LuAg₂In in Fm-3m by GGA-PBEsol → volume per atom 19.7 A^3/atom
SrSbAsO₆ in P312 by GGA-PBEsol → static refractive index n(0) averaged over directions 1.885, ne − no -0.196
ScTiRuFe in F-43m, using the ScZrRuFe cell parameters by GGA-PBEsol → density of states N(E) averaged over approximately EF ± 0.2 eV 0.892 states/eV per atom, average vF 3.442 10⁵ m/s, spin polarization near the Fermi level -51.95 %, maximum local spin moment 0.641 μB
NiAu₂CuSn₂ in Immm by MVS → density of states N(E) averaged over approximately EF ± 0.2 eV 0.400 states/eV per atom
ThCr2Si2-type SrCo₂Si₂ in I4/mmm, (001) plane strained biaxially by +1% by HSE → lowest zone-center optical phonon frequency (negative if imaginary) 153.6 cm⁻¹
Y₆Al₂CrN₃ in C2/m by PET-OMat-S (machine-learned potential) (remark: not the ground state) → volume per atom 20.0 A^3/atom
BaCaF₂Br₂ in P4mm by GGA-PBEsol → lowest zone-center optical phonon frequency (negative if imaginary) 77.37 cm⁻¹, direction-averaged optical dielectric constant 3.486, static refractive index n(0) averaged over directions 1.867, ne − no -0.049
orthorhombic magnesium silicon nitride in Pna2₁, +1.2% strain applied along the [100] axis by r²SCAN → volume per atom 10.7 A^3/atom
Y4TeSe3F4 in Cm by GGA-PBEsol → longitudinal sound velocity vl (polycrystalline) 4.516 km/s, polycrystalline transverse sound velocity 2.299 km/s, Debye temperature from elastic constants 276.4 K
IrCu₂Al₄ in Cmmm by r²SCAN → formation enthalpy -0.53 eV per atom
Cu2Sb-type manganese aluminum germanide, (110) plane strained biaxially by -2% by MACE-MPA-0 (machine-learned potential) (remark: without LO-TO splitting) → highest Γ-point phonon frequency 322 cm⁻¹
2H-silicon carbide in P6₃mc, strained +1.5% in shear between [1-100] and [0001] by HSE → computed direct band gap 5.117 eV [experiment: unstrained SiC (cubic, F-43m): smallest direct gap = 6.0 eV (300 K)]